Simulation summary

crystal & symmetry & functional & result \\
\hline
La2Rh4CoNiB2 & I4/mmm & SevenNet-l3i5 (machine-learned potential) & single-crystal elastic constant C44 26.96 GPa; isotropic Poisson ratio (VRH) 0.396; longitudinal sound speed in the polycrystalline material 4.610 km s⁻¹; polycrystalline transverse sound velocity 1.913 km s⁻¹; Debye temperature (elastic) 260.6 K \\
NiPSe & P3m1 & r2SCAN+rVV10 & volume 16.1 A^3/atom \\